DFT results

As_Si substitutional defect at the coincidence-site interface of B20-type CoSi(001) and Ti-terminated TiN(111), areal solute density 1/1.15 nm⁻², commensurate 6:15 surface cells, θ = 0°, ε(TiN) = 1.5%, -2.4%
functional: PBEsol
remark: not checked against measurements; an idealized interface, with no sites tried inside the TiN; the interface was relaxed in a higher electronic state
lowest segregation energy, referenced to a substitutional site in bulk CoSi (negative values favour segregation): -0.77 eV

transition state for formation of CH3N(CH3)SiH2SiCl3 and H2 from SiH3N(CH3)2 and SiHCl3 by homogeneous vapor-phase silylation, via the spin-singlet route
functional: ωB97X-D3(BJ)
hydrogen–hydrogen separation in the developing bond: 1.00 Å
H-H Mayer bond order (forming bond): 0.40

Ga(C6H4NO2)(H2O)4²⁺ (aq), octahedral, singlet, ligand bound by 1 carboxyl O and 1 ring N; ligand, in any protonation state: picolinate
functional: B3LYP-D4/C-PCM with no outer waters
bond length r(Ga–O) to the ligand's carboxyl group: 1.942 Å
bond distance between the gallium centre and the N donor in the ligand ring: 2.022 Å
shortest Ga–O(aqua) bond length: 2.007 Å
longest Ga–water bond distance: 2.048 Å

OH-functionalized amorphous SiO2 at 4.1 OH/nm², etch step (*O)2SiF2 + H2S(g) → (*O)SiF2(SH) + *OH (H2S breaking the Si-O back bond; once the site has reacted with 1 HF), cleavage of the 1.61 Å bond of the Si initially coordinated by F at 1.57 and 1.58 Å and O at 1.60 and 1.61 Å, cell area 1.45 nm²
functional: HSE06-D3(BJ)//r2SCAN+rVV10
remark: one patch of a glass that a learned potential made; one site of one small amorphous model; the surface is metastable, as it has a lower form
calculated band gap of the thin slab before the reaction step, including surface states: 7.42 eV
vacuum-aligned HOMO level of the starting slab: -8.96 eV
E_LUMO (slab, before reaction, vs. vacuum): -1.54 eV
calculated transition-state bandgap of the thin slab with surface states: 6.17 eV
calculated HOMO–LUMO gap of the thin slab with the reaction products adsorbed, including surface states: 6.68 eV

the gas-phase ion-pair formation e⁻ + AlMeI2 → AlMeI⁺ + I⁻ + e⁻
functional: CCSD(T)//ωB97X-D3(BJ)
remark: not checked against measurements
0 K thermochemical limit for the reaction: 7.27 eV

tetragonal BaTiO3 [P4mm], La on Ti's site
functional: HSE06
remark: the perfect host is probably unstable at 0 K; less sure for a partly filled d or f shell; the host's gap is unsure; not checked against measurements
transition level ε(−/0) measured from the VBM: 0.35 eV
transition level ε(−/0) measured down from the CBM: 3.02 eV

wurtzite GaN with Mg on 16.7% of the cation sites and Ti on 16.7% of the cation sites, stress-free, one quasi-random Ga32Mg8Ti8N48 cell
functional: LDA
remark: the same calculation in r2SCAN+rVV10 missed its lab check
ε∞ (E ⊥ c): 6.22
electronic dielectric constant along [0001]: 6.50

bilayer of H-WSTe (Te-W-S from the bottom) on WSe2 in AbA BcB stacking, stacking listed bottom to top, anions in uppercase, layers strained to a common in-plane lattice constant
functional: optB86b-vdW
remark: not checked against measurements; sensitive to the choice of valence shells
interlayer spacing d (between the facing atomic planes): 3.424 Å

unimolecular decomposition of AlHFCl(g) to AlHCl(g) and F(g)
functional: r2SCAN-D4//ωB97X-D3(BJ)
remark: not checked against measurements
bond dissociation energy at 0 K: 6.58 eV

the reaction Ru(hfac)2(CO)2* + O* → Ru(CF3C(O)CC(CF3)O)(hfac)(CO)2* + OH* on Ru(0001), hfac: hexafluoroacetylacetonate
functional: harmonic transition-state theory on r2SCAN+rVV10//rev-vdW-DF2
remark: the same calculation in rev-vdW-DF2 missed its lab check on barriers
log10 of the site-normalized forward rate constant in s⁻¹ at unit coverages, 200 °C: -13.5
log10 of the site-normalized forward rate constant in s⁻¹ at unit coverages, 300 °C: -8.7
log10 of the site-normalized forward rate constant in s⁻¹ at unit coverages, 400 °C: -5.3
log10 kb (s⁻¹ per site, unit coverages) at 300 °C: -12.5

amorphous ternary oxide containing indium and gallium in a mole ratio of 3 to 1, O atom (bonded to 2 In and 1 Ga at 1.81 to 2.19 Å), pristine, quenched model 2
functional: HSE06 on r2SCAN geometries
remark: such values missed their lab check; a learned potential made the glass
¹⁷O quadrupole coupling C_Q (eQV_zz/h): 5.61 MHz

the gas-phase dissociation Mo(iPrCp)2H2⁺ → Mo(iPrCp)H2 + iPrCp⁺ (rearranged)
functional: ωB97M-V//ωB97X-D3(BJ)
remark: not checked against measurements
dissociation energy D_0: 6.08 eV